Simulation summary

DFT (r2SCAN) run on rhombohedral Al₅Mo (R3̄c), V_Al-V_Mo divacancy (remark: not checked against measurements; a lower path may exist; uses lower magnetic states in which it wasn't relaxed) finished: ΔVm for basal-plane hops = 5.3 Å^3, ν* (Vineyard), ⊥ c = 210 THz, unstable-mode frequency (magnitude) at the saddle point for a jump in the ab plane = 4.3 THz
DFT (PBEsol) run on diffusion of the interstitial H along the Σ7 (321)[-111] symmetric tilt grain boundary in diamond-cubic Si, charge state +1 (remark: not checked against measurements; no finite-size charge correction) finished: diffusion barrier along [1̄11] = 0.75 eV, diffusion barrier along [14̄5] = 0.78 eV, lowest-direction migration energy relative to bulk = 0.44 eV
DFT (r2SCAN) run on low-density a-InGaZnO₄ model with ρ = 4.75 g·cm⁻³, In atom (bonded to 5 O; 3.12 Å from the defect) at an O vacancy holding two H (charge +2; as one H on metal and a hydroxyl; the missing O was bonded to 1 In and 3 Zn; nearest metals Zn at 1.9 Å, In at 1.9 Å, Zn at 2.0 Å, Zn at 3.1 Å and Zn at 3.2 Å) (remark: not checked against measurements; a learned potential made the glass; without the cell's charged background, about 0.2 eV higher per unit of positive charge; with the core hole its sign may differ) finished: In 1s XPS binding energy shift (initial-state approximation) referenced to the mean of all In sites in the defect-free film = 0.24 eV, In 1s binding energy shift in the initial-state approximation, relative to the same atom without the defect = 0.40 eV
r2SCAN on r2SCAN+rVV10 geometries run on bare (010) surface of NiSi (space group Pnma, b < a and b < c), reacted TiCl4 (split into Cl3Ti (on Ni and Si) and Cl (on Si)), adsorbed at an areal density of 0.89/nm² (remark: the thin slab distorts; the surface is metastable, as it has a lower form; other products may be lower) finished: work function Φ of the adsorbate/substrate system = 4.99 eV
DFT (r2SCAN) run on SiGe (F-43m) with Sb on 3.7% of the Ge sites (8.7×10²⁰ cm⁻³), ordered alloy, periodic array of neutral dopants, at the undoped r2SCAN lattice (remark: the same calculation in HSE06 missed its lab check) finished: optical effective mass change with SOC relative to the value without SOC (undoped host, rigid bands, equal electron count) = 0.0 %
r2SCAN+rVV10 run on α-cristobalite SiO2(101) with 4.9 single silanols per nm², reaction O-AlMe2* + O3 → O-AlMe(CH2-OOOH)* (oxidant's insertion; following O-H* + AlMe3 → O-AlMe2* + CH4; the grafted Al is bonded to one O and one OH of the surface), 1.63 nm² cell (remark: not checked against measurements) finished: ΔE_ads before reaction (negative if bound) = -0.46 eV, reaction energy relative to the separated reactants = -1.93 eV
rev-vdW-DF2 run on Au_6 cluster on the clean GaAs(110) surface, lowest-lying isomer found, unreacted with the support (remark: the same calculation in r2SCAN+rVV10 missed its lab check; may include a change of the surface itself; a larger cell may hold a lower, longer shape; the flat form isn't level) finished: detachment energy of one atom to an isolated adatom = 0.99 eV
DFT (r2SCAN) run on orthorhombic Si₂N₂O (Cmc2₁), oxygen divacancy, minimum-energy configuration at every charge state (remark: the supercell may bias an open shell's anisotropy; not checked against measurements) finished: lowest principal value of the defect elastic dipole, q = -1, Fermi energy at the valence-band maximum (expansion positive) = -31.1 eV, middle of the three eigenvalues of the elastic dipole P, charge state q = -1, Fermi level pinned at the VBM, P > 0 for expansion = -7.7 eV, most positive principal value of the elastic dipole tensor for charge state -1, Fermi level pinned at the VBM (positive for an expansive defect) = -0.4 eV
hybrid DFT (HSE06) run on corundum (Al₂O₃), nitrogen substituting for oxygen paired with a vacancy on the oxygen sublattice, charge +2, spin 1/2, about C1 symmetry, nucleus: Al with 4 O at 1.80 to 1.92 Å and 1 N at 1.92 Å, 1.92 Å from the atom with the most spin finished: ²⁷Al CQ = 10.2 MHz, asymmetry parameter of the electric-field-gradient (EFG) tensor = 0.81, net unpaired spin inside the atomic Voronoi polyhedron = -0.005 electrons, integrated s spin density inside the atomic PAW sphere = -0.002 electrons, integrated p spin density inside the atomic PAW sphere = -0.004 electrons
harmonic transition-state theory on rev-vdW-DF2 run on reaction TiNBr* + H* → TiN* + HBr* on N/Ti-terminated TiN(100) (remark: this method missed its lab check on barriers; freeing the products takes more than this barrier; only an estimate, as no saddle converged; a reactant or product has no intact minimum) finished: log10 of the forward rate coefficient in s⁻¹ per surface site at 200 °C, for unit coverages of the reactants = -8.8, log10 of the forward rate coefficient in s⁻¹ per surface site at 300 °C, for unit coverages of the reactants = -5.0, log10 of the forward rate coefficient in s⁻¹ per surface site at 400 °C, for unit coverages of the reactants = -2.4
r2SCAN-D4//ωB97X-D3(BJ) run on gas-phase ion-pair formation e⁻ + BMe2(OH2) → BMe(OH2)⁺ + CH3⁻ + e⁻ (remark: not checked against measurements) finished: thermochemical threshold Eth(0 K) = 9.59 eV
r2SCAN+rVV10//rev-vdW-DF2 run on cyclo[CCH₂CH₂CHCCH₂CH₂CH]* + O* → cyclo[CCH₂CH₂CHCCHCH₂CH]* + OH* on Ir(111) (remark: not checked against measurements) finished: reaction energy with each species adsorbed separately = -0.14 eV
HSE06 ΔSCF on r2SCAN+rVV10 geometries run on hydroxylated m-HfO₂(1̄11) slab with 2.3 singly coordinated and 2.3 bridge-bonded OH groups per nm² of surface, Hf atom (bonded to 4 N and C, and to 2 O of the surface) of intact adsorbed Hf(NEtMe)4, adsorbed at an areal density of 0.76/nm² (remark: its lab check passed, but had no case like this; less sure for a transition metal in a compound) finished: Hf 4f7/2 relative binding energy (substrate line set to zero) = -0.38 eV
ωB97M-V/SMD//B3LYP-D4 run on the aqueous cleavage of the Ti-O bond of Ti(OH)2F-OTi(OH)3 (a cluster model of TiO2) by HF, 3 further explicit waters, etchant at 1 mol/L, a path on which the metal first binds the new group (remark: this method missed its lab check; the metal has fewer neighbors than in many solids, so may react far more easily than its film; the metal may hold too few waters; ωB97M-V's barriers on metals are below measured ones; forms with a further bridge, which can be much lower, were left out) finished: ΔG‡ at 25 °C (maximum rise in G from the reactants or any prior minimum) = 47.5 kJ mol⁻¹, log10(k_Eyring/s⁻¹) per bond at 25 °C with 1 mol/L etchant = 4.5
CCSD(T)//PBE0-D3(BJ) run on gas-phase reaction Mo(PhMe)2 → Mo(PhMe) + PhMe (remark: not checked against measurements) finished: reaction enthalpy ΔrH at T = 298 K = 378.8 kJ mol⁻¹
LAK on r2SCAN geometries run on amorphous indium-zinc oxide (2:1 In:Zn), Zn atom (neighbours O at 1.93, 1.94 and 2.02 Å; H at 1.56 Å; nearest metal Zn at 2.75 Å; 1.56 Å from the defect) at an O vacancy holding one H (charge -1; as H on metal; the missing O was bonded to 3 In and 1 Zn; nearest metals In at 1.8 Å, In at 2.0 Å, Zn at 2.1 Å, In at 3.2 Å and In at 3.4 Å) (remark: such values missed their lab check; a learned potential made the glass; it may ionize in a larger cell; metals trap two of the electrons, and in HSE06 such forms are almost never as stable as charge +1; includes a lasting rearrangement of the glass) finished: electric quadrupole interaction constant C_Q(⁶⁷Zn) = 21.5 MHz, EFG tensor asymmetry = 0.50